Calculated properties

At the r2SCAN+rVV10 level, Y2ScZrSb4 (space group P2/m) shows an absolute value of eQV_zz/h at the zirconium nucleus of 5.13 MHz and a highest Zr NQR frequency of 1.52 MHz. At the r2SCAN+U level, Sr$_2$Cu$_3$O$_4$Cl$_2$ (space group I4/mmm) shows an absolute value of eQV_zz/h at the oxygen nucleus of 4.66 MHz, a highest O NQR frequency of 1.29 MHz, a V$_{zz}$ at the Cl nucleus of -0.37 ×10²¹ V/m², an asymmetry parameter of the electric field gradient at Cl of 0.00, an absolute value of eQV_zz/h at the chlorine nucleus of 0.737 MHz and a highest Cl NQR frequency of 0.368 MHz. At the r2SCAN+rVV10 level, Rb2GdYTe4 (space group P-3m1) shows an absolute value of eQV_zz/h at the gadolinium nucleus of 14.8 MHz, a highest Gd NQR frequency of 7.40 MHz, a V$_{zz}$ at the Y nucleus of 0.30 ×10²¹ V/m² and an asymmetry parameter of the electric field gradient at Y of 0.00. According to r2SCAN+rVV10, LaIrBr (space group P-3m1) has an absolute value of eQV_zz/h at the bromine nucleus of 12.7 MHz and a highest Br NQR frequency of 6.33 MHz. At the r²SCAN level, the technetium nitride Tc$_2$N (space group P6$_3$/mmc) shows an absolute value of eQV_zz/h at the nitrogen nucleus of 0.579 MHz and a highest N NQR frequency of 0.434 MHz. According to r²SCAN, intermetallic BaScSn (space group P4/nmm) has an absolute value of eQV_zz/h at the scandium nucleus of 5.23 MHz, a highest Sc NQR frequency of 1.12 MHz, a V$_{zz}$ at the Sn nucleus of 4.55 ×10²¹ V/m² and an asymmetry parameter of the electric field gradient at Sn of 0.00. At the r2SCAN+rVV10 level, TlGeON (space group Pca2$_1$) shows an absolute value of eQV_zz/h at the nitrogen nucleus of 2.75 MHz and a highest N NQR frequency of 2.10 MHz. At the r²SCAN level, intermetallic HfGa$_2$Al$_6$ (space group C2/m) shows an absolute value of eQV_zz/h at the gallium nucleus of 25.4 MHz and a highest Ga NQR frequency of 12.8 MHz. At the r²SCAN level, Sr2Ca2In2N (space group I41/amd) shows an absolute value of eQV_zz/h at the calcium nucleus of 5.08 MHz, a highest Ca NQR frequency of 1.08 MHz, a V$_{zz}$ at the In nucleus of -4.52 ×10²¹ V/m², an asymmetry parameter of the electric field gradient at In of 0.89, an absolute value of eQV_zz/h at the indium nucleus of 84.4 MHz and a highest In NQR frequency of 13.1 MHz. At the r²SCAN level, intermetallic NiPtGa (space group Pnma) shows an absolute value of eQV_zz/h at the gallium nucleus of 17.8 MHz and a highest Ga NQR frequency of 8.93 MHz. At the r²SCAN level, ScNiRhCu (space group Pmmm) shows an absolute value of eQV_zz/h at the copper nucleus of 16.7 MHz and a highest Cu NQR frequency of 9.57 MHz. At the r²SCAN level, intermetallic TiNi$_6$Ga (space group P4/mmm) shows an absolute value of eQV_zz/h at the gallium nucleus of 0.859 MHz and a highest Ga NQR frequency of 0.429 MHz.